## Ti2NiAu in P4mm, (110) surface, 6.7 Å film
GGA-PBEsol results
work function: 4.42 eV

## cubic CuF6NaRb2 in Fm-3m, no. 225, Au_Cu defect, 1 in 4
r²SCAN results
substitution energy E_sub: 3.01 eV

## orthorhombic Cd2Se3Zn in Cmc21, no. 36, (110) face, 12.3 Å film
PBEsol+D3 results
CBM depth below vacuum: 4.41 eV

## tetragonal Au2Nb5 in I4/mmm, no. 139, O_i^× defect, 35-atom cell
optB88-vdW results
DOS within ~0.4 eV of EF: 0.844 states/eV per atom

## Ca5ZnO6 in C2/m, (010) surface, 10.0 Å film
HISS results
theoretical minimum direct band gap: 3.684 eV

## NiTa2O6 in P42/mnm, Sn substituting for Ta, 1 in 8
r²SCAN results
lattice parameter a: 4.716 angstrom
c lattice constant: 9.101 angstrom
mean distance between the dopant and its 6 nearest neighbours: 2.055 angstrom
relative change in volume per atom: -0.297 %

## tetragonal AgIn4Y5 in P4/mmm, no. 123
PET-MAD-S 1.6 (machine-learned potential) results
Hill shear modulus: 28.56 GPa
isotropic Young's modulus in the Voigt–Reuss–Hill (VRH) scheme: 73.61 GPa
c11: 82.59 GPa
c12: 38.25 GPa
c13: 49.17 GPa
c33: 86.55 GPa

## tetragonal As3BGa2 in I-4m2, no. 119, (100) face, 3.8 Å film
r2SCAN+D3(BJ) results
ionization energy: 4.99 eV

## rhombohedral In3Se4 in R-3m, no. 166, Pd_In defect (3-fold site), 1 in 12
DFT-LDA results
DOS within ~0.4 eV of EF: 0.216 states/eV per atom

## orthorhombic Ca3OSi in Imma, no. 74, K_Ca defect (11-fold site), 1 in 18
GGA-PBEsol results
theoretical energy separation between the highest filled and lowest empty states: 0.000 eV

## rhombohedral Au5Sn in R32, no. 155, Na_Au defect (next to 10 Au and 2 Sn), 1 in 20
GGA-PBEsol results
DOS within ~0.4 eV of EF: 0.275 states/eV per atom

## trigonal MoS4Se2Te2W3 in P3m1, no. 156, Mo_Se^× defect (site 2 of 2), 36-atom cell, from the pure elements
r2SCAN+rVV10 results
energy of formation: 4.86 eV

## orthorhombic C2ErNi in Amm2, no. 38
PBEsol+DMFT results
largest persistent d-electron local moment in the paramagnet: 0.044 Bohr magnetons
largest instantaneous d-shell magnetic moment: 1.061 Bohr magnetons

## orthorhombic Ag2Cd3Pd4 in Immm, no. 71
r²SCAN results
crystal density: 10.68 g/cc
mean nearest-neighbor separation: 2.838 angstrom
lattice parameter a: 3.953 angstrom
cell parameter along the b axis: 8.665 angstrom
c lattice constant: 8.882 angstrom
avg. distance from Ag to its 12 NNs: 2.895 angstrom

## orthorhombic InPd2SbTi2 in Fdd2, no. 43, Va_Ti^× defect, 24-atom cell
N12 results
remark: doubtful
cell spin magnetic moment: 0.448 Bohr magnetons
largest single-site spin moment (m_max): 0.043 Bohr magnetons

## Hf2Zr5C3N4 in Cm
r²SCAN results
lattice parameter a: 5.664 angstrom
cell parameter along the b axis: 3.270 angstrom
c lattice constant: 18.79 angstrom